First-principles data

* reaction Ru(C2H5)Cp(CO)2* + O* → Ru(C2H5)(CO)2* + cyclo[CH(O)CHCHCHCH]* on Ru(10-15) precovered with 5.9 O per nm², in-plane cell area 1.69 nm²: rev-vdW-DF2 (remark: the barrier may be far too high, as the path may not begin at the reactant's lowest pose; the layer rearranges into a higher form than its reference, and a lower one may exist; the search may have missed a lower arrangement of the layer; a lower path, on which other bonds change too, may exist; the barrier may be too low, as DFT didn't follow the whole path; a lower path may have been missed; DFT didn't follow the whole path) stretched Ru-C bond length in the TS geometry (bond breaking) 2.17 angstrom, transition-state C–O distance for the bond being formed 1.94 angstrom, rigid-slab imaginary frequency at the first-order saddle point, given as a positive number 437 cm-1, Q$_{ads}$^TS (Bader, net) -1.28 e, ZPE correction to E$_{a}$,fwd -0.04 eV